Calculated properties

formula & symmetry & method & result \\
\hline
Cd1 Cs2 F6 Sn1 & P4/mmm, tetragonal & r²SCAN & electron DOS mass mde 0.54 mₑ; electron effective density of states (Nc) at 300 K 9.9e+18 cm⁻³; energy separation to the next conduction band 2.83 eV; effective mass of holes 0.45 mₑ; density of states effective mass of holes 0.71 mₑ; effective density of states in the valence band at 300 K 1.5e+19 cm⁻³ \\
Ca4 Nb2 O9 & P1, triclinic & r²SCAN & electron DOS mass mde 3.2 mₑ; electron effective density of states (Nc) at 300 K 1.4e+20 cm⁻³; energy separation to the next conduction band 0.38 eV; effective mass of holes 4.3 mₑ; density of states effective mass of holes 4.1 mₑ; effective density of states in the valence band at 300 K 2.1e+20 cm⁻³ \\
Sc1 Sr1 Te4 Y1 & P2/m, monoclinic & r2SCAN+rVV10 & electron DOS mass mde 0.74 mₑ; electron effective density of states (Nc) at 300 K 1.6e+19 cm⁻³; energy separation to the next conduction band 0.84 eV; effective mass of holes 0.37 mₑ; density of states effective mass of holes 0.45 mₑ; effective density of states in the valence band at 300 K 7.5e+18 cm⁻³ \\
F8 Mg1 Mn2 Pb1 & Cmmm, orthorhombic & r2SCAN+U & electron DOS mass mde 1.6 mₑ; electron effective density of states (Nc) at 300 K 5e+19 cm⁻³; ΔE to next CB (same spin) 1.42 eV; effective mass of holes 6.5 mₑ; density of states effective mass of holes 14 mₑ; effective density of states in the valence band at 300 K 1.3e+21 cm⁻³ \\
Fe1 O8 Ru1 Sr4 & Cmmm, orthorhombic & r2SCAN+U & electron DOS mass mde 6.9 mₑ; electron effective density of states (Nc) at 300 K 4.6e+20 cm⁻³; ΔE to next CB (same spin) 0.14 eV; effective mass of holes 3.3 mₑ; density of states effective mass of holes 2.7 mₑ; effective density of states in the valence band at 300 K 1.1e+20 cm⁻³ \\
Ac1 Au1 H1 Sb1 & P3m1, trigonal & r²SCAN & electron DOS mass mde 0.32 mₑ; electron effective density of states (Nc) at 300 K 4.5e+18 cm⁻³; energy separation to the next conduction band 2.08 eV; effective mass of holes 0.13 mₑ; density of states effective mass of holes 0.28 mₑ; effective density of states in the valence band at 300 K 3.7e+18 cm⁻³ \\
Ca1 In4 Mg1 S8 & R3m, rhombohedral & r²SCAN & electron DOS mass mde 0.15 mₑ; electron effective density of states (Nc) at 300 K 1.5e+18 cm⁻³; energy separation to the next conduction band 0.98 eV; effective mass of holes 2.0 mₑ; density of states effective mass of holes 1.8 mₑ; effective density of states in the valence band at 300 K 6e+19 cm⁻³ \\
C7H7ClO2S & P21/c & r2SCAN+rVV10 & electron DOS mass mde 5.4 mₑ; electron effective density of states (Nc) at 300 K 3.2e+20 cm⁻³; energy separation to the next conduction band 0.00 eV; effective mass of holes 12 mₑ; density of states effective mass of holes 11 mₑ; effective density of states in the valence band at 300 K 8.9e+20 cm⁻³ \\
Rb1 Te4 Tm1 & P4/nbm, tetragonal & r2SCAN+rVV10 & electron DOS mass mde 2.8 mₑ; electron effective density of states (Nc) at 300 K 1.2e+20 cm⁻³; energy separation to the next conduction band 0.00 eV; effective mass of holes 0.38 mₑ; density of states effective mass of holes 0.88 mₑ; effective density of states in the valence band at 300 K 2.1e+19 cm⁻³ \\
Na3 S6 U1 V2 & C2/m, monoclinic & r²SCAN & electron DOS mass mde 6.0 mₑ; electron effective density of states (Nc) at 300 K 3.7e+20 cm⁻³; ΔE to next CB (same spin) 0.00 eV; spin splitting between the conduction band edges 0.59 eV; effective mass of holes 3.2 mₑ; density of states effective mass of holes 4.5 mₑ \\
Co6 F7 O5 & P1, triclinic & r2SCAN+U & electron DOS mass mde 2.2 mₑ; electron effective density of states (Nc) at 300 K 8.1e+19 cm⁻³; ΔE to next CB (same spin) 0.08 eV; spin splitting between the conduction band edges 0.04 eV; effective mass of holes 4.9 mₑ; density of states effective mass of holes 5.7 mₑ \\
N3 Sr2 W1 & P-1, triclinic & r²SCAN & electron DOS mass mde 1.2 mₑ; electron effective density of states (Nc) at 300 K 3.4e+19 cm⁻³; energy separation to the next conduction band 0.61 eV; effective mass of holes 4.9 mₑ; density of states effective mass of holes 8.1 mₑ; effective density of states in the valence band at 300 K 5.8e+20 cm⁻³ \\